- HfF₄ (100), reaction Hf(hfac)* + F* + Hhfac(g) → Hf(hfac)2* + HF(g) at a top Hf atom (originally bonded to 6 F), cell area 1.52 nm²: r2SCAN+rVV10 (remark: not checked against measurements; a state may be metastable; crowded by its periodic images) reaction energy of the ligand's uptake -0.08 eV
- amorphous Al₂O₃ with 7.2 F/nm², reaction Al(OCH3)* + F* + CH3OH(g) → Al(OCH3)2* + HF(g) at a top Al atom (originally bonded to 2 O and 2 F), cell area 1.11 nm²: ωB97M-V//r2SCAN+rVV10 (remark: not checked against measurements; one patch of a glass that a learned potential made; the surface is metastable, as it has a lower form) reaction energy of the ligand's uptake 0.52 eV
- amorphous HfO₂ with 6.7 F/nm², reaction Hf* + F* + Si(CH3)3(OCH3)(g) → Hf(OCH3)* + SiF(CH3)3(g) at a top Hf atom (originally bonded to 5 F and 1 O), cell area 1.19 nm²: RPBE//r2SCAN+rVV10 (remark: not checked against measurements; one patch of a glass that a learned potential made; the surface is metastable, as it has a lower form) reaction energy of the ligand's uptake -0.31 eV
- α-AlF3(01-12) at its fivefold site, reaction Al* + N2H4(g) → Al(N2H4)* at a top Al atom (originally bonded to 5 F), 1.92 nm² cell: r2SCAN+rVV10 (remark: not checked against measurements) reaction energy of the ligand's uptake -2.57 eV
- 5-coordinated surface site of GaF₃ (01-12), reaction Ga(OCH3)* + F* + Si(CH3)3(OCH3)(g) → Ga(OCH3)2* + SiF(CH3)3(g) at a top Ga atom (originally bonded to 5 F), cell area 2.01 nm²: rev-vdW-DF2//r2SCAN+rVV10 (remark: not checked against measurements; a state may be metastable) reaction energy of the ligand's uptake -0.26 eV
- fluorine-terminated m-ZrO₂(-111) with a F surface density of 18.0 nm⁻², reaction ZrBr2* + F* + HBr(g) → ZrBr3* + HF(g) at a top Zr atom (originally bonded to already come out onto the surface, 6.4 Å from its site, and has 6 F), reconstructed surface, 1.33 nm² cell: RPBE//r2SCAN+rVV10 (remark: not checked against measurements; a state may be metastable; the surface has many rebuilt forms, and lower ones may exist; the surface is metastable, as it has a lower form) reaction energy of the ligand's uptake 0.35 eV
- 5-coordinated surface site of ScF₃ (100), reaction ScBr* + F* + SiBr4(g) → ScBr2* + SiFBr3(g) at a top Sc atom (originally bonded to 5 F), cell area 1.62 nm²: rev-vdW-DF2//r2SCAN+rVV10 (remark: not checked against measurements; a state may be metastable) reaction energy of the ligand's uptake -0.26 eV
- clean In₂O₃(111), bixbyite (D5_3) structure, reaction InCl3* + CO(g) → InCl3(CO)* at a top In atom (originally bonded to 5 O), cell area 1.78 nm²: ωB97M-V//r2SCAN+rVV10 (remark: not checked against measurements; a state may be metastable; the last uptake includes an O atom's return to its site) reaction energy of the ligand's uptake 0.43 eV
- Rh(111) with a single adatom, reaction RhCl2(CO)* + CO(g) → RhCl2(CO)2* at the added Rh atom (originally bonded to 3 Rh), cell area 1.55 nm²: rev-vdW-DF2//r2SCAN+rVV10 (remark: not checked against measurements; a state may be metastable; its electronic state is in doubt; r2SCAN+rVV10's magnetism here may be an artefact) reaction energy of the ligand's uptake -2.28 eV
- β-ZrF₄ (100) surface, reaction Zr* + F* + SiI4(g) → ZrI* + SiFI3(g) at a top Zr atom (originally bonded to 6 F), cell area 1.54 nm²: RPBE//r2SCAN+rVV10 (remark: not checked against measurements) reaction energy of the ligand's uptake 0.10 eV
- clean wurtzite ZnO(10-10) surface, reaction ZnCl2(CO)* + CO(g) → ZnCl2(CO)2* at a top Zn atom (originally bonded to 3 O), cell area 1.34 nm²: r2SCAN+rVV10 (remark: not checked against measurements; a state may be metastable) reaction energy of the ligand's uptake -0.30 eV